First-principles data

compound  space group  system  functional  remark  result  measured
WInO4  No. 164  biaxially strained by -3% in the (10-10) plane  r2SCAN  doubtful  hole eff. mass (directional harmonic avg.) 2.916 m_e  -
Ag8Sn  No. 139  -  r2SCAN  -  formation enthalpy 0.01 eV per atom  -
TaNbPdTe6  Cm  -  SevenNet-l3i5 (machine-learned potential)  doubtful: it includes the strain energy of another functional's geometry  formation enthalpy -0.40 eV per atom  -
HfTiMoPd  P4mm  +2.4% biaxial strain in the (001) plane  r2SCAN  -  atomic volume 17.4 Å³/atom  -
CoIr3  No. 221  biaxially strained by -2.4% in the (001) plane  r2SCAN  -  volumetric mass density 20.29 g cm⁻³; mean NN distance 2.600 angstrom; shortest Ir–neighbor distance in the first coordination shell 2.600 angstrom; distance from iridium to the furthest atom in its first coordination sphere 2.661 angstrom; out-of-plane strain normal to (001) 2.126 %  -
CrPt6Cu  No. 123  P4/mmm configuration, 33% heteroatomic pairs  BEEF-vdW  -  computed band-gap energy 0.00 eV  -
SnMgSSe  -  sheet  r2SCAN  -  electron effective mass 0.22 m_e  -
Rb2PbCl4  No. 12  -  PBE0  -  computed lowest direct bandgap 5.184 eV  -
CaSeO3  No. 14  (010) biaxial strain, ε_∥ = +1.5%, ε_⊥ = 0  HLE17  -  computed lowest direct bandgap 5.213 eV  -
C3H5N3O8  Cmc21  -1.5% biaxial strain in the (001) plane, other dimensions held  HSE06+D3(BJ)  doubtful  hole eff. mass (directional harmonic avg.) 4.057 m_e  -
AgVF6  R-3  -  r2SCAN  -  bulk elastic modulus 20 GPa  -
MoAlO2  No. 166  -  rSCAN  -  density of states within about 0.2 eV of the Fermi energy 0.260 states/eV per atom; mean carrier speed at the Fermi energy 6.646 10⁵ m/s  -
Sn3ZnTe4  No. 166  -  HSE06  -  computed band-gap energy 0.00 eV  -
C4H7BrINS2  No. 9  -  M08-HX  -  computed lowest direct bandgap 5.974 eV  -
HgBr  No. 139  at the lattice parameters of HgCl  LDA  -  computed band-gap energy 1.68 eV  -
CdSnAs2  No. 31  -  r2SCAN  -  volumetric mass density 5.516 g cm⁻³; mean NN distance 2.592 angstrom  CdSnAs2 (chalcopyrite, I-42d): density 5.72 g/cm³
Cs2AlGaC4O12  No. 2  +1% [100] uniaxial strain  PET-OMat-S (machine-learned potential)  -  atomic volume 13.9 Å³/atom  -
Sc2InS  No. 160  [0001], [1-100] shear strain component = +1.12%  N12  -  computed band-gap energy 0.00 eV  -
TiCo5Al4  No. 123  +2% [110] uniaxial strain  r2SCAN  doubtful  net spin moment 0.11 μB per atom  -
Co3Pd5  No. 123  biaxially strained by +1.5% in the (001) plane  MEAM (force field)  -  atomic volume 13.6 Å³/atom  -
In6AlAs6P  No. 160  -  PET-MAD-S 1.6 (machine-learned potential)  -  atomic volume 27.2 Å³/atom  -
Ti2PdNi3Al2  No. 156  -  LDA  doubtful: the average over energy may be far from the value at the Fermi level itself, and can even change the other way  density of states within about 0.2 eV of the Fermi energy 0.726 states/eV per atom  -
Li4B4TeSSe6  No. 1  -  BEEF-vdW  -  atomic volume 18.3 Å³/atom  -
Fe5Ni6Al  No. 71  -  PBEsol  -  softest optical mode frequency at q = 0 (negative if unstable) 139.8 cm^-1  -